Simulation summary

| formula | symmetry | theory | result |
|---|---|---|---|
| orthorhombic CsBrF2 | Pnnm | HSE06+BSE | E_b^exc of the direct-exciton ground state 3.850 eV; spectral position of the lowest-energy bright exciton 4.259 eV |
| monoclinic CdTa2O6 (cadmium metatantalate) | C2/m | HSE06+BSE | E_b^exc of the direct-exciton ground state 0.603 eV; real part of the complex refractive index at 589 nm with excitonic effects 2.157 |